Computed values

| Compound | Symmetry | System | Theory | Length of the most stretched Ga–Sb bond at 10% compressive strain [Å] | Length of the most stretched Ga–Sb bond at 12% compressive strain [Å] | Length of the most stretched Ga–Sb bond at 14% compressive strain [Å] | Length of the most stretched Ga–Sb bond at 16% compressive strain [Å] | Length of the most stretched Ga–Sb bond at 18% compressive strain [Å] | Length of the most stretched Ga–Sb bond at 20% compressive strain [Å] |
|---|---|---|---|---|---|---|---|---|---|
| GaSb | F-43m | in compression along [100], other stresses relaxed | r2SCAN | 2.638 | 2.637 | 2.639 | 2.642 | 2.645 | 2.650 |